HISS gives ScSbCo2O6 (R3) (remark: not the ground state) a hole mass (harmonic mean over directions) of 3.484 m_e and a largest spin moment on one atom of 2.698 μB. PET-OMat-S (machine-learned potential) predicts that intermetallic ScFeIn (I4mm) has a volume of 17.6 Å³/atom.